Calculations on Bi6SeO12 (R-3) with HSE06 yield a calculated least direct gap of 3.19 eV.
With the study of doping limits (r2SCAN, against HSE06's band edges), we obtain for Cu2GeTeS2 (Cmc21) a n-type doping limit below the conduction-band bottom of 0.24 eV, a p-type doping limit above the valence-band top of -0.68 eV and a lower doping limit of -0.68 eV.
Calculations on BaSm2Se4 (Pnma) with HSE06 (remark: 4f levels left out) yield a calculated least direct gap of 2.07 eV and a calculated band gap with spin-orbit coupling of 1.98 eV.
Calculations on Ba2Lu2O5 (Ima2) with r2SCAN yield a magnetic moment of 0.00 μB per atom.
With r2SCAN, we obtain for Ti4NiSb2 (I4/mcm) a shear modulus of 60 GPa and a Young's modulus of 149 GPa.
With the study of a defect (r2SCAN+rVV10, against HSE06's band edges), we obtain for Al on C's site in C6O2F4 (P21/c) a defect's formation energy in mid-gap, under the growth that favours it of 4.69 eV.
Calculations on CrP2O7 (P2_1) with r2SCAN+rVV10 yield a formation energy of -2.29 eV per atom.
With r2SCAN, we obtain for the (11-1) Sr5Ge2N6 surface (C2/c) a surface energy of 0.86 J/m².